With MACE-MPA-0 (machine-learned potential), we obtain for the (11-20) surface plane of PdCo (P-6m2, No. 187) (thickness t = 7.9 Å) an E_surf of 1.59 J/m2.
Calculations on the (111) surface plane of face-centered cubic Ni (thickness t = 4.0 Å) with MEAM (force field) yield an E_surf of 1.59 J/m2. In the lab, Ni (Fm-3m) shows a mean surface energy of 2.3 J/m².
With PET-OMat-S (machine-learned potential), we obtain for the (110) surface of Au (Fm-3m) (8.7 Å film) an E_surf of 0.84 J/m2. When Au (Fm-3m) is measured, the mean surface energy is 1.39 J/m² (at melting point).
Calculations on the (110) surface of tetragonal CrB (I41/amd) (5.1 Å film) with revPBE (remark: doubtful) yield an E_surf of 2.95 J/m2.
With SevenNet-l3i5 (machine-learned potential), we obtain for the (100) surface of Mg5S3Te2 (I-4m2) (8.6 Å film) an E_surf of 0.41 J/m2.
Calculations on the (001) surface plane of monoclinic ZrO2 (thickness t = 10.4 Å) with DFT (PBEsol) yield an E_surf of 1.52 J/m2. As measured, ZrO2 (monoclinic, P21/c) has a mean surface energy of 1.9 J/m² (surface enthalpy, derived from experimental data).
With DFT (PBEsol), we obtain for the (11-20) surface plane of gamma-MoC (thickness t = 7.2 Å) an E_surf of 3.73 J/m2.
With SevenNet-0 (machine-learned potential), we obtain for the (10-11) surface of Ba2P (R-3m) (7.8 Å film) an E_surf of 0.33 J/m2.
With PET-OMat-S (machine-learned potential), we obtain for the (010) surface of Pd2Ga (Pnma) (8.2 Å film) an E_surf of 1.32 J/m2.
With DFT (PBE), we obtain for the (001) surface plane of BiPdSb (P-1, No. 2) (thickness t = 12.6 Å) an E_surf of 0.32 J/m2.
Calculations on the (010) surface plane of cementite-type Pd3P (thickness t = 11.1 Å) with r2SCAN meta-GGA (remark: doubtful: it includes the strain energy of another functional's geometry) yield an E_surf of 1.32 J/m2.
Calculations on the (001) surface plane of B20 FeSi (thickness t = 8.8 Å) with r2SCAN meta-GGA (remark: doubtful) yield an E_surf of 2.70 J/m2.
Calculations on the (001) surface plane of theta-Al2O3 (C2/m, No. 12) (thickness t = 22.0 Å) with PET-OMat-S (machine-learned potential) yield an E_surf of 1.46 J/m2. When Al2O3 (phase not stated) is measured, the mean surface energy is 0.905 J/m² (face).
With MACE-MPA-0 (machine-learned potential), we obtain for the (001) surface plane of clinocervantite (SbO2) (thickness t = 9.1 Å) an E_surf of 1.20 J/m2.
With DFT-LDA, we obtain for the (11-20) surface of Ga3Al2As2Sb3 (R3m) (4.3 Å film) (remark: doubtful: it includes the strain energy of another functional's geometry) an E_surf of 0.58 J/m2.
Calculations on the (0001) surface of ScZn3 (P63/mmc) (8.8 Å film) with AM05 (remark: doubtful: it includes the strain energy of another functional's geometry) yield an E_surf of 1.54 J/m2.
With MACE-MPA-0 (machine-learned potential), we obtain for the (110) surface plane of γ-CuBr (thickness t = 12.1 Å) an E_surf of -0.05 J/m2.
With MACE-MPA-0 (machine-learned potential), we obtain for the (010) surface plane of NiPdGe (Amm2, No. 38) (thickness t = 22.2 Å) an E_surf of 1.43 J/m2.
Calculations on the (010) surface plane of Pt2Mo-type Ni2V (thickness t = 7.1 Å) with PET-OMat-S (machine-learned potential) yield an E_surf of 2.81 J/m2.
Calculations on the (11-20) surface plane of Al4ZnPd (R-3m, No. 166) (thickness t = 8.3 Å) with optB86b-vdW (remark: doubtful: it includes the strain energy of another functional's geometry) yield an E_surf of 1.32 J/m2.
Calculations on the (10-10) surface plane of hexagonal FeTe (P6_3/mmc, No. 194) (thickness t = 10.7 Å) with CHGNet 0.3.0 (machine-learned potential) yield an E_surf of 0.34 J/m2.
Calculations on the (11-20) surface plane of Al6Ag (R-3, No. 148) (thickness t = 3.8 Å) with DFT (PBEsol) yield an E_surf of 1.03 J/m2.
With DFT (PBEsol), we obtain for the (110) surface of CsTlClBr (P4mm) (13.7 Å film) (remark: doubtful: it includes the strain energy of another functional's geometry) an E_surf of 0.08 J/m2.
With DFT (PBEsol), we obtain for the (10-10) surface plane of Li3N (P6/mmm, No. 191) (thickness t = 18.8 Å) an E_surf of 0.56 J/m2.